rosiaite (lead metaantimonate) | DFT (r2SCAN) | mass density 6.85 g/cm³ | formation energy ΔE<sub>cp</sub> relative to the most competing phases -82 meV atom⁻¹ | cohesive energy 4.32 eV atom⁻¹
Li<sub>2</sub>SiTe<sub>2</sub>Se (Cmc2<sub>1</sub>) | DFT (r2SCAN) | mass density 3.77 g/cm³ | formation energy ΔE<sub>cp</sub> relative to the most competing phases 52 meV atom⁻¹ | cohesive energy 3.21 eV atom⁻¹
AlGaSe<sub>3</sub> (Cmc2<sub>1</sub>) | r2SCAN+rVV10 | mass density 4.84 g/cm³ | formation energy ΔE<sub>cp</sub> relative to the most competing phases 16 meV atom⁻¹ | cohesive energy 3.80 eV atom⁻¹
Sc<sub>2</sub>YO<sub>4</sub> (Pnma) | DFT (r2SCAN) | mass density 4.98 g/cm³ | formation energy ΔE<sub>cp</sub> relative to the most competing phases 66 meV atom⁻¹
IrSr<sub>2</sub>O<sub>3</sub> (Immm) | DFT (r2SCAN) | mass density 7.60 g/cm³ | formation energy ΔE<sub>cp</sub> relative to the most competing phases 97 meV atom⁻¹ | cohesive energy 5.39 eV atom⁻¹
Mg<sub>8</sub>NaCsSb<sub>2</sub>Te<sub>6</sub> (P-3m1) | optB86b-vdW | mass density 3.77 g/cm³ | formation energy ΔE<sub>cp</sub> relative to the most competing phases 30 meV atom⁻¹
Cd<sub>2</sub>SiAs<sub>2</sub>Br<sub>2</sub> (P-4m2) | r2SCAN+rVV10 | mass density 4.87 g/cm³ | formation energy ΔE<sub>cp</sub> relative to the most competing phases 106 meV atom⁻¹ | cohesive energy 2.82 eV atom⁻¹
1T-Sc<sub>2</sub>CCl<sub>2</sub> (P-3m1) | DFT (r2SCAN) | mass density 3.06 g/cm³ | cohesive energy 5.48 eV atom⁻¹
Zn<sub>3</sub>AgCa<sub>2</sub>As<sub>4</sub> (P-3m1) | DFT (r2SCAN) | mass density 5.36 g/cm³ | formation energy ΔE<sub>cp</sub> relative to the most competing phases 50 meV atom⁻¹ | cohesive energy 2.98 eV atom⁻¹ | total DOS at the Fermi energy 0.31 per eV per atom
Zr<sub>6</sub>U<sub>3</sub>C<sub>7</sub>N<sub>2</sub> (P-31m) | DFT (r2SCAN) | mass density 9.30 g/cm³ | cohesive energy 7.30 eV atom⁻¹ | total DOS at the Fermi energy 0.532 per eV per atom
Hf3TaMo4C8 (P63/mmc) | DFT (r2SCAN) | mass density 11.24 g/cm³ | formation energy ΔE<sub>cp</sub> relative to the most competing phases 35 meV atom⁻¹ | cohesive energy 7.46 eV atom⁻¹ | total DOS at the Fermi energy 0.18 per eV per atom
RhFeSc<sub>2</sub> (Fm-3m) | DFT (r2SCAN) | mass density 6.19 g/cm³ | formation energy ΔE<sub>cp</sub> relative to the most competing phases 150 meV atom⁻¹ | cohesive energy 4.99 eV atom⁻¹ | total DOS at the Fermi energy 0.32 per eV per atom
ZrLuBa<sub>2</sub>HO<sub>5</sub> (Pmma) | DFT (r2SCAN) | mass density 6.82 g/cm³ | formation energy ΔE<sub>cp</sub> relative to the most competing phases 23 meV atom⁻¹ | cohesive energy 6.19 eV atom⁻¹
Tl8RuP7O16F16 (Amm2) | r2SCAN+rVV10 | mass density 5.25 g/cm³ | cohesive energy 4.48 eV atom⁻¹
Mn<sub>5</sub>GeB<sub>2</sub> (I4/mcm) | DFT (r2SCAN) | mass density 7.11 g/cm³ | formation energy ΔE<sub>cp</sub> relative to the most competing phases 53 meV atom⁻¹ | cohesive energy 4.30 eV atom⁻¹ | total DOS at the Fermi energy 0.55 per eV per atom
FeB (I41/amd) | DFT (r2SCAN) | mass density 6.80 g/cm³ | formation energy ΔE<sub>cp</sub> relative to the most competing phases 8 meV atom⁻¹ | cohesive energy 5.68 eV atom⁻¹ | total DOS at the Fermi energy 0.42 per eV per atom [observed: FeB (orthorhombic, Pnma): density = 6.73 g/cm³]
TiSc<sub>14</sub>GdO<sub>24</sub> (P1) | DFT (r2SCAN) | mass density 4.20 g/cm³ | formation energy ΔE<sub>cp</sub> relative to the most competing phases 26 meV atom⁻¹ | cohesive energy 7.12 eV atom⁻¹
ZrGe (Cmcm) | DFT (r2SCAN) | mass density 7.25 g/cm³ | formation energy ΔE<sub>cp</sub> relative to the most competing phases 12 meV atom⁻¹ | cohesive energy 5.64 eV atom⁻¹ | total DOS at the Fermi energy 0.30 per eV per atom
CdBe3Se4 (Pmn21) | r2SCAN+rVV10 | mass density 4.86 g/cm³ | formation energy ΔE<sub>cp</sub> relative to the most competing phases 38 meV atom⁻¹ | cohesive energy 3.83 eV atom⁻¹
Pt<sub>9</sub>Co<sub>2</sub> (I4/mmm) | DFT (r2SCAN) | mass density 19.37 g/cm³ | formation energy ΔE<sub>cp</sub> relative to the most competing phases 29 meV atom⁻¹ | cohesive energy 5.58 eV atom⁻¹ | total DOS at the Fermi energy 1.06 per eV per atom
Tl<sub>2</sub>Pd (I4/mcm) | DFT (r2SCAN) | mass density 12.65 g/cm³ | formation energy ΔE<sub>cp</sub> relative to the most competing phases 5 meV atom⁻¹ | cohesive energy 2.92 eV atom⁻¹ | total DOS at the Fermi energy 0.40 per eV per atom
ReBi<sub>3</sub>SrNa<sub>2</sub>O<sub>13</sub> (P-3) | vdW-DF-cx | mass density 6.18 g/cm³ | formation energy ΔE<sub>cp</sub> relative to the most competing phases 29 meV atom⁻¹
Y<sub>2</sub>Si<sub>4</sub>N<sub>7</sub> (Cm) | DFT (r2SCAN) | mass density 4.05 g/cm³ | formation energy ΔE<sub>cp</sub> relative to the most competing phases 65 meV atom⁻¹ | cohesive energy 6.10 eV atom⁻¹
CsKNa2Li12Si4O16 (I4/m) | DFT (r2SCAN) | mass density 2.89 g/cm³ | formation energy ΔE<sub>cp</sub> relative to the most competing phases -9 meV atom⁻¹ | cohesive energy 4.92 eV atom⁻¹
Al<sub>2</sub>Ga<sub>8</sub>Be<sub>6</sub>Mg<sub>3</sub>N<sub>16</sub> (P-3m1) | DFT (r2SCAN) | mass density 4.65 g/cm³ | formation energy ΔE<sub>cp</sub> relative to the most competing phases 125 meV atom⁻¹ | cohesive energy 4.72 eV atom⁻¹
MgAgIn (F-43m) | DFT (r2SCAN) | mass density 5.99 g/cm³ | formation energy ΔE<sub>cp</sub> relative to the most competing phases 42 meV atom⁻¹ | cohesive energy 2.44 eV atom⁻¹ | total DOS at the Fermi energy 0.39 per eV per atom
BiPbPt<sub>24</sub>Ni<sub>6</sub> (P4/mmm) | DFT (r2SCAN) | mass density 18.62 g/cm³ | formation energy ΔE<sub>cp</sub> relative to the most competing phases 54 meV atom⁻¹ | cohesive energy 5.35 eV atom⁻¹ | total DOS at the Fermi energy 0.90 per eV per atom
AlTi<sub>4</sub>O<sub>2</sub> (P6<sub>3</sub>/mmc) | DFT (r2SCAN) | mass density 4.75 g/cm³ | formation energy ΔE<sub>cp</sub> relative to the most competing phases 32 meV atom⁻¹ | cohesive energy 5.77 eV atom⁻¹ | total DOS at the Fermi energy 0.32 per eV per atom
PbO2 (Pbca) | DFT (r2SCAN) | mass density 9.94 g/cm³ | formation energy ΔE<sub>cp</sub> relative to the most competing phases 38 meV atom⁻¹ | cohesive energy 3.76 eV atom⁻¹ | total DOS at the Fermi energy 0.03 per eV per atom [observed: PbO2 (P42/mnm): cohesive energy = 3.34 eV per atom (heats of formation); PbO2 (β, P42/mnm): density = 9.375 g/cm³ (single crystal)]
Bi<sub>2</sub>Se (P-3m1) | r2SCAN+D4 | mass density 8.58 g/cm³ | formation energy ΔE<sub>cp</sub> relative to the most competing phases 7 meV atom⁻¹ | total DOS at the Fermi energy 0.05 per eV per atom
CaMgCl4 (P2/m) | r2SCAN+rVV10 | mass density 2.36 g/cm³ | formation energy ΔE<sub>cp</sub> relative to the most competing phases 31 meV atom⁻¹ | cohesive energy 4.03 eV atom⁻¹
Ta10S21 (Pmma) | r2SCAN+rVV10 | mass density 6.76 g/cm³ | formation energy ΔE<sub>cp</sub> relative to the most competing phases 25 meV atom⁻¹ | cohesive energy 5.93 eV atom⁻¹ | total DOS at the Fermi energy 0.31 per eV per atom